First-principles data

* Ag(111) + 0.9 Cl nm⁻² (terrace), etch step *AgCl + *Cl → AgCl2(g) (the Ag is an adatom, and takes Cl from the terrace), A = 1.15 nm² per surface cell: r2SCAN+rVV10 (remark: the saddle may be that of another motion) silver-chlorine distance in the transition-state geometry, for the bond that forms 3.44 Å, length of the shortest of 3 scissile Ag-Cl bonds in the transition-state geometry 2.62 Å, length of the longest of 3 scissile Ag-Cl bonds in the transition-state geometry 2.68 Å, lower bound on the imaginary-mode wavenumber of the transition state 30 1/cm